Simulation summary

fluorine substituting for oxygen in amorphous indium gallium oxide with In:Ga = 1:5, on a threefold-coordinated O site with Ga neighbors at 1.84, 1.84 and 1.92 Å in the pristine host | HSE06 hybrid DFT (remark: a learned potential made the glass; not checked against measurements; one site in one model; one of its charges may have a lower form; it settled at another place or with other bonds; includes a lasting rearrangement of the glass) | transition level below conduction band (+1/-1) -0.55 eV
hydroxylated (-111) surface of monoclinic ZrO2 with 4.5 bridging OH groups per nm², Br atom (bonded to Hf; one of 2 alike) of intact adsorbed HfBr4, surface coverage 0.75 nm⁻² | r²SCAN+rVV10 (remark: a bond of the surface opens) | bond length Br-Hf 2.54 Å | height above the adsorbate-free surface's top heavy atom 3.8 Å
fluorinated monoclinic HfO2(-111) with a surface F density of 18.3 × 10¹⁴ cm⁻², surface F atom (bonded to 2 Hf; 0.3 Å below the adsorbate-free surface's top heavy atom; one of 3 alike) beside intact adsorbed Ta(NMe2)5, surface coverage 0.76 nm⁻² | r²SCAN on r²SCAN+rVV10 geometries (remark: the surface is metastable, as it has a lower form; a bond of the surface opens) | Bader charge of F (ground state) -0.74 e | Bader charge of F (with the core hole, counting its charge) -0.01 e | range of the initial-state F 1s shifts over the like atoms (highest less lowest) 0.12 eV
the product complex of the gas-phase abstraction Pt(MeCp)(CH3)3 + O → Pt(MeCp)(CH2)(CH3)2 + OH, triplet | ωB97X-D3(BJ) | C-H distance (bond that the reaction breaks) 2.05 Å | C-H Mayer bond order (bond that the reaction breaks) 0.14 | O-H distance (bond that the reaction forms) 0.99 Å | O-H Mayer bond order (bond that the reaction forms) 0.90
zinc-doped GaSb (F-43m) with a dopant concentration of 5.5×10²⁰ atoms/cm³ (3.12% of the gallium replaced), neutral dopants in a periodic supercell, lattice constants fixed at the undoped r2SCAN+rVV10 values, without SOC | LAK on r²SCAN geometries (remark: not checked against measurements) | dopant scattering potential for holes (rms matrix element times cell volume, between states 0.52 Å⁻¹ apart and 0.30 eV from the band edge) 48 eV Å³
Ta at the Σ9 (114)[1-10] symmetric tilt grain boundary in fcc Cu, 0.92 solute atoms per nm² | RPBE (remark: the same calculation in r2SCAN missed its lab check; a lower structure may exist) | segregation energy from its most stable site in bulk Cu (negative if bound) (most stable site) -0.45 eV
amorphous phase of In-Ga-Zn-O with 5:1:3 cation stoichiometry, O atom (bonded to 1 In and 3 Zn; 2.78 Å from the defect) at interstitial H (charge +1; as a hydroxyl; nearest metals Zn at 2.4 Å, Zn at 2.5 Å, Zn at 2.5 Å, In at 2.6 Å and In at 2.7 Å) | HSE06 on r²SCAN geometries (remark: such values missed their lab check; a learned potential made the glass; the structure isn't a minimum in HSE06; includes a lasting rearrangement of the glass) | quadrupole coupling C_Q of ¹⁷O -2.14 MHz
germanium ad-atom on a single freestanding sheet of 2H-phase MoSe2 | r²SCAN+rVV10 | most stable charge with Fermi level in mid gap 0.00 e
single Mo adatom on the Al(111) surface whose outermost layer is one-quarter Mg | RPBE (remark: the same calculation in r2SCAN+rVV10 missed its lab check on metal adatoms; the adatom is metastable, as it's lower once it enters or rearranges the surface; functionals disagree on its spin; the added element's arrangement is assumed) | adsorption energy from the free atom (negative if bound) -2.951 eV
alpha-Al2O3 [R-3c], vanadium (V, which isn't a vacancy) on Al's site, net spin 2 μB at charge 0 and 3 μB at charge -1 | r²SCAN + one-dimensional multiphonon theory with HSE06 coupling (remark: such values missed their lab check badly, and real capture can be far faster) | direct multiphonon capture cross-section at 300 K (electron capture at charge 0) 5.3e-20 cm²
amorphous Ga-Zn-O with Ga:Zn = 2:1, O atom (bonded to 3 Ga; 2.62 Å from the defect) at an O vacancy holding one H (charge -1; as H on metal; the missing O was bonded to 2 Ga and 1 Zn; nearest metals Ga at 1.6 Å, Zn at 1.8 Å, Ga at 3.1 Å, Zn at 3.4 Å and Ga at 3.5 Å) | HSE06 on r²SCAN geometries (remark: such values missed their lab check; a learned potential made the glass; metals trap two of the electrons) | quadrupole coupling C_Q of ¹⁷O 4.79 MHz
gas-phase insertion WH2Cp2 + SiHCl → WH(SiH2Cl)Cp2 | transition-state theory with Eckart tunneling on ωB97M-V//ωB97X-D3(BJ) (remark: this method missed its lab check on rates; overstated, as the saddle lies below the reactants; may be far slower at low pressure) | log10 of the rate constant in cm³ molecule⁻¹ s⁻¹ (100 °C, high-pressure limit) -12.6 | log10 of the rate constant in cm³ molecule⁻¹ s⁻¹ (200 °C, high-pressure limit) -13.0 | log10 of the rate constant in cm³ molecule⁻¹ s⁻¹ (300 °C, high-pressure limit) -13.3 | log10 of the rate constant in cm³ molecule⁻¹ s⁻¹ (400 °C, high-pressure limit) -13.4
amorphous phase of In-Ga-Zn-O with 2:3:1 cation stoichiometry, O atom (bonded to 2 In and 1 Ga; 2.88 Å from the defect) at an O vacancy holding two H (charge 0; as two H on metals; the missing O was bonded to 1 In and 2 Ga; nearest metals Ga at 2.0 Å, In at 2.1 Å, Ga at 2.5 Å, In at 3.0 Å and Ga at 3.4 Å) | r2SCAN meta-GGA (remark: not checked against measurements; a learned potential made the glass; with the core hole its sign may differ) | initial-state O 1s binding-energy shift (relative to its element's mean in the defect-free film) -0.21 eV | initial-state O 1s binding-energy shift (relative to the same atom without the defect) -0.22 eV
hydroxylated (0001) slab of wurtzite ZnO (bridging OH: 5.6 nm⁻²), C atom (in C7H19N2Sn; bonded to 3 H and C; one of 2 alike) of the adsorbed product of the step O-H* + Sn(iPr)(NMe2)3 → O-Sn(iPr)(NMe2)2* + HNMe2, surface coverage 0.92 nm⁻² | PBEsol ΔSCF on r²SCAN+rVV10 geometries (remark: not checked against measurements; the slab has an unscreened polarization field; the product may have lower forms) | core-level C 1s binding-energy shift (relative to C bonded to 3 H and C in gaseous Sn(iPr)(NMe2)3) -1.57 eV
O-deficient site (V_O) with added F close to the a-Al2O3/a-In3GaZn2O8 interface, d_int = 6.7 Å (in a-In3GaZn2O8, from interface #2) | r2SCAN meta-GGA (remark: one site in one model; the defect moves or rebonds away from this site; a lower structure may be missing; includes a wider rearrangement of the stack; its depth differs with its charge; not checked against measurements) | binding energy (positive if bound) relative to interstitial F 5.9 Å into the amorphous In3GaZn2O8 (Fermi level at the VBM of amorphous In3GaZn2O8) 0.40 eV | binding energy (positive if bound) relative to interstitial F 5.9 Å into the amorphous In3GaZn2O8 (Fermi level at mid-gap of amorphous In3GaZn2O8) 0.40 eV | binding energy (positive if bound) relative to interstitial F 5.9 Å into the amorphous In3GaZn2O8 (Fermi level at the CBM of amorphous In3GaZn2O8) 0.40 eV
SiO2 on the polar faces of 4H-SiC, Si atom (bonded to 1 O at 1.64 Å, 2 C at 1.90 to 1.98 Å and 1 Si at 2.40 Å; 1.9 Å from the defect's centre; 0.6 Å into the 4H-SiC from the interface at the Si face (0001) of 4H-SiC) at a C vacancy (charge -2; 1.3 Å into the 4H-SiC from the interface at the Si face (0001) of 4H-SiC) in a stack | PBEsol ΔSCF on HSE06 geometries (remark: atoms' shifts narrowly missed their lab check; one small model of the interface; the frozen core made Si's shifts 12% too large in test molecules) | core-level Si 2p binding-energy shift (relative to the same atom without the defect) -1.80 eV | initial-state part of the Si 2p shift (relative to the same atom without the defect) -1.48 eV | final-state (screening) part of the Si 2p shift (relative to the same atom without the defect) -0.32 eV
Rh thermal ALD on Rh(211) with Rh(acac)(COD) as the precursor and NH3 as the co-reactant, doses: 10 Pa for 2 s then 100 Pa for 10 s, with 5 s purges, acac: acetylacetonate, cod: 1,5-cyclooctadiene | a mean-field microkinetic model on r²SCAN+rVV10//rev-vdW-DF2 (worse than guessing on published processes) (remark: this model missed its lab check; every site acts as a step edge in the model; the precursor already loosens a ligand as it lands; the model has no sink for the precursor's carbon, so any that stays limits growth; the slab's lower magnetic state isn't used) | lowest temperature of the ALD window (scanned from 50 to 400 °C) 400 °C
Si(100)-(2×1):H with one H on each dimer atom, etch step (*Si)2SiI2 + I(g) → (*Si)SiI3 + *Si• (I• breaking the Si-Si back bond; once the site has reacted with 1 HI), cell area 1.18 nm² | HSE06-D3(BJ)//r²SCAN+rVV10 with a CCSD(T) cluster correction (remark: not checked against measurements; without the halogen atom's spin-orbit coupling) | adsorption energy before reaction (negative if bound) -0.42 eV
the reaction Al(CH3)Cl2* → Al(CH3)Cl* + Cl* on Co(0001) | harmonic transition-state theory on optB88-vdW//rev-vdW-DF2 (remark: the same calculation in rev-vdW-DF2 missed its lab check on barriers; further bonds break past the saddle) | log10 of the reaction probability per collision from the gas (300 °C) 0.0
O vacancy holding one H in amorphous In-Ga oxide (In:Ga = 1:2) | HSE06 hybrid DFT (remark: a learned potential made the glass; not checked against measurements; leaves out levels buried in the valence band; some of its traps are shallow in r2SCAN, and may ionise in a larger cell) | standard deviation over sites of the filled Kohn-Sham defect level (charge -1) 0.34 eV
pseudomorphic Si0.5Ge0.5 layer on the Si(001) substrate, Si atom (bonded to 4 Si at 2.34 to 2.43 Å; 2.3 Å from the defect's centre; 2.0 Å into the Si from the interface) at a Si vacancy (charge -1; spin moment 1 μB; 3.4 Å into the Si from the interface) in a stack | PBEsol ΔSCF on HSE06 geometries (remark: atoms' shifts narrowly missed their lab check; one small model of the interface; atoms move off their sites; the frozen core made Si's shifts 12% too large in test molecules) | initial-state part of the Si 2p shift (relative to the same atom without the defect) -0.24 eV | final-state (screening) part of the Si 2p shift (relative to the same atom without the defect) -0.10 eV
Ni3Al [Pm-3m], interstitial I diffusion, resting state: I_Al + kicked-out Al | r²SCAN+rVV10 + harmonic transition-state theory on rescaled r²SCAN geometries and vibrations (remark: not checked against measurements; run without spin, though r2SCAN would give the crystal moments; the lowest interstitial has a host atom off its site, which may take a high barrier to reach; in the undisturbed crystal it would dissolve less, bind to vacancies much more strongly and perhaps move faster; the small cell strains the interstitial, raising its energy; the small cell strains the saddle, raising its energy; one saddle of the network is mostly a move of host atoms, with an assumed prefactor; most of the impurity would be trapped at vacancies, so a measured diffusivity would be lower; reaching this path from the most stable site may cost more) | log10 of the diffusivity in m²/s (100 °C) -26.1 | log10 of the diffusivity in m²/s (400 °C) -18.2 | log10 of the diffusivity in m²/s (800 °C) -14.6 | activation energy of diffusion (Arrhenius slope at 400 °C) 1.31 eV | log10 of the diffusion prefactor D0 in m²/s (400 °C) -8.4
reaction Al(Me-amd)Cl* → Al(Me-amd)* + Cl* on Al/Cu-terminated η2-CuAl(001) (axes b < c < a), Me-amd: N,N'-dimethylacetamidinate | harmonic transition-state theory on RPBE//rev-vdW-DF2 | log10 of the forward rate constant in s⁻¹ (200 °C) 3.6 | log10 of the forward rate constant in s⁻¹ (300 °C) 5.6 | log10 of the forward rate constant in s⁻¹ (400 °C) 7.1 | log10 of the backward rate constant in s⁻¹ (300 °C, per site at unit coverages) 12.7
Ge(100)-(2×1), with one H on each dimer atom, etch step (*Ge)2GeH2 + H(g) → (*Ge)GeH3 + *Ge• (H• breaking the Ge-Ge back bond; once the site has reacted with 1 H2), 1.28 nm² cell | r²SCAN+rVV10 | zero-point correction to the reaction energy (from the separated reactants to the product) 0.19 eV
bilayer of GaSe-type GaInS2 (S-Ga-In-S from the bottom) on GaSe sliding from AbbA BaaB to AbbA CbbC stacking, site order bottom to top, uppercase = anion, coherently strained layers | DFT-LDA (remark: not checked against measurements) | peak interlayer shear stress (out of AbbA CbbC stacking) 351 MPa
reaction AlH2(acac)* → AlH(acac)* + H* on Al-terminated NiAl(100), acac: acetylacetonate | RPBE//rev-vdW-DF2 (remark: this method puts whole depositions too far uphill; a bond is so stretched that an adsorbate may be little more than its pieces) | reaction energy (each species adsorbed separately) -0.01 eV
h-BN [P6_3/mmc], B–B defect pair (B_N–B_N), at the measured lattice, charge -1, spin 1/2, about Cs symmetry, nucleus: N with 3 B at 1.38 to 1.43 Å, 2.53 Å from the atom with the most spin | HSE06 hybrid DFT | principal ¹⁴N hyperfine value (smallest in size) -0.99 MHz | principal ¹⁴N hyperfine value (middle in size) -1.10 MHz | principal ¹⁴N hyperfine value (largest in size) -2.08 MHz | core-polarization part of the isotropic ¹⁴N hyperfine coupling 0.30 MHz
In2O3 [Ia-3], bixbyite (Ia-3), shear system (011)[1-11] with the other five stress components relaxed | RPBE (remark: the same calculation in r2SCAN missed its lab check; earlier instabilities weren't tested) | ideal shear strength (first peak of the true stress) 9.74 GPa
amorphous SiO2 with 4.1 OH per nm², band of the torsion of OH bonded to Si (mixed with the motion of the slab's own bonds; the lower in wavenumber of 2 such; one mode per cell) at the reacting site after the step O-H* + SiMe3(NC4H8) → O-SiMe2(NC4H8)* + CH4, 1.5 nm² cell | rev-vdW-DF2 (remark: not checked against measurements; one small patch, and a learned potential made the glass; the product may have lower forms; less sure, as it couples to atoms that were held) | infrared intensity (per cell, field normal to the surface) 0.8 km/mol
Zn2SnO4 (P4122) with Sb on 6.25% of the Zn sites (1.5×10²¹ cm⁻³), periodic array of neutral dopants, site beside 4 O, at the undoped r2SCAN lattice, site symmetry 2, no spin-orbit coupling | LAK on r²SCAN geometries (remark: not checked against measurements) | shift on doping of the lowest level into which the conduction band edge splits -1.588 eV | spectral weight of the lowest level into which the conduction band edge splits 36 % | shift on doping of the second-lowest level into which the conduction band edge splits 0.562 eV | spectral weight of the second-lowest level into which the conduction band edge splits 61 %
reactant complex (RC) of the protolysis TaI5(g) + CH3CH2OH(g) → Ta(CH3CH2O)I4(g) + HI(g), spin multiplicity 1 | ωB97X-D3(BJ) | H-I distance (bond that the reaction forms) 2.85 Å | H-I Mayer bond order (bond that the reaction forms) 0.00
2H-MoS2:Zr (P63/mmc, 12.5% Mo-site substitution, [Zr] = 2.3×10²¹ cm⁻³), bulk layered compound, periodic impurities in the neutral charge state, lattice vectors from r2SCAN+rVV10 before doping, SOC off | TASK on r²SCAN+rVV10 geometries (remark: the same calculation in HSE06 missed its lab check; the band edge that is followed isn't the host's outermost in this method) | theoretical change in the band gap (undoped host with as many holes in jellium) 0.024 eV